[r2SCAN molecular dynamics] Si(100)-(2×1), with one F on each dimer atom, one impact of a neutral 75 eV Ar atom, incident along the normal, aimed at a point 0.1 Å from the highest atom, which is F, on a line that passes 0.11 Å from F 1.5 Å above the top and 0.60 Å from Si at the top, slab at 0 K, depths below the host's highest atom, negative above it (remark: one trajectory, not a mean): increase in potential energy at t = 451.6 fs = 32.19 eV, increase in potential energy at t = 577.6 fs = 28.10 eV